{"compound": "bare C54-TiSi2(001) slab", "system": "reaction Hf(NMe2)4 → C8H23HfN4* + H* (by C-H scission; Hf(NMe2)4 = tetrakis(dimethylamido)hafnium), in-plane cell area 1.57 nm²", "method": "r2SCAN+rVV10", "remark": "the slab has a lower form", "Bader charge of the reacting Ti atom at the transition state [e]": 1.37, "Bader charge of the reacting Si atom at the transition state [e]": -0.62, "Bader charge of the reacting C atom at the transition state [e]": 0.08, "Bader charge of the reacting H atom at the transition state [e]": -0.37}
{"compound": "unmodified anatase TiO2(101)", "system": "etch step *TiF3 + HF(g) → *TiF3-F + H (on 1 O) (HF splitting its H-F bond; once the site has reacted with 3 HF), 1.16 nm² slab cell", "method": "r2SCAN+rVV10", "Bader charge of the reacting Ti atom at the transition state [e]": 2.44, "Bader charge of the reacting O atom at the transition state [e]": -1.13, "Bader charge of the reacting F atom at the transition state [e]": -0.78, "Bader charge of the reacting H atom at the transition state [e]": 0.73}
{"compound": "bare TiN(100)", "system": "reaction MoO2Br2 → MoO2Br* + Br*, 1.16 nm² cell", "method": "r2SCAN+rVV10", "Bader charge of the reacting Ti atom at the transition state [e]": 1.85, "Bader charge of the reacting N atom at the transition state [e]": -1.75, "Bader charge of the reacting Mo atom at the transition state [e]": 1.69, "Bader charge of the reacting Br atom at the transition state [e]": -0.68}
{"compound": "pristine tetragonal SrTiO3(001) with SrO termination", "system": "etch step *OH + *OH → *O + H2O(g) (H2O forming from OH and a neighbouring OH; once the site has reacted with 2 HBr), 1.21 nm² slab cell", "method": "r2SCAN+rVV10", "remark": "the saddle covers only a later part of the step", "Bader charge of the reacting Ti atom at the transition state [e]": 2.27, "Bader charge of the reacting H atom at the transition state [e]": 0.62}